Computed values

When substitutional hafnium on the iron site (Hf_Fe) (12-fold site) in Fe3Al2Si3 in P-1 (1 in 12) is calculated with PBEsol, the substitution energy is 3.68 eV.
When substitutional arsenic on the sulfur site (As_S) (site 5 of 5) in Mg2Cd2ZnS5 in Imm2 (1 in 15) is calculated with r²SCAN+rVV10 (remark: doubtful: it includes the strain energy of another functional's geometry), the substitution energy is 3.20 eV.
When substitutional copper on the nickel site (Cu_Ni) (11-fold site) in CaNi6As4 in P-6m2 (1 in 18) is calculated with AM05 (remark: doubtful: it includes the strain energy of another functional's geometry), the substitution energy is 0.67 eV.
When substitutional sulfur on the phosphorus site (S_P) in Sr4PSe2 in Cmcm (1 in 6) is calculated with TM (remark: doubtful: it includes the strain energy of another functional's geometry), the substitution energy is -1.09 eV.